DFT results

compound, symmetry, system, theory, avg. NN distance r_NN [Å], vertical distance between the top and bottom atoms [Å], mean interlayer distance [Å]
SbTeBr, P3m1, "2D sheet, 3 layers", r2SCAN+D3(BJ), 2.981, 16.80, 6.644